Calculated properties

Zr3TiMo8O32 (C2), (100) surface by DFT (r2SCAN) -> surface formation energy 0.5 J/m^2
YTaRu2 (Fm-3m), (331) surface by DFT (r2SCAN) -> surface formation energy 2.1 J/m^2
AlGaO₃ (R32), (01-12) facet by r2SCAN+rVV10 -> surface formation energy 1.9 J/m^2
Pt3Ge (I4/mcm), (101) surface by DFT (r2SCAN) -> surface formation energy 1.3 J/m^2